First-principles data

r2SCAN meta-GGA predicts that Li5BeMn2N3S (Pc, No. 7) has a compression modulus of 74 GPa. r2SCAN+rVV10 predicts that Ti3Nb3CdGa (R3) has a compression modulus of 143 GPa. r2SCAN meta-GGA predicts that La5CoGa2 (Pbam, No. 55) has a compression modulus of 43 GPa. r2SCAN+U+rVV10 gives Fe9(OH)27·5H2O (P1, No. 1) a compression modulus of 69 GPa.